crystal & system & method & remark & ΔE$_{ads}$ relative to the clean surface (positive = weaker adsorption) [eV] \\
\hline
MoF$_6$ adsorbed on B-precovered Mo(110) with 23.2 B atoms per nm² & simulation cell of 1.12 nm² in the surface plane & optB88-vdW//rev-vdW-DF2 & the same calculation in rev-vdW-DF2 missed its lab check on clean surfaces; it binds differently on the clean surface & 2.28 \\